Calculated properties

tetragonal GaNaO₆SrTe (I-4) | NEVPT2 | Cr³⁺ ⁴T2 band energy: 1.80 eV | energy of the ⁴T1(F) ligand-field band of trivalent chromium: 2.78 eV
cubic GaIK₂O₆ (Fm-3m) | NEVPT2 | Cr³⁺ ⁴T2 band energy: 1.38 eV | energy of the ⁴T1(F) ligand-field band of trivalent chromium: 2.22 eV
rhombohedral Ga₂Mo₃O₁₂ (R-3) | NEVPT2 | Cr³⁺ ⁴T2 band energy: 2.03 eV | energy of the ⁴T1(F) ligand-field band of trivalent chromium: 3.05 eV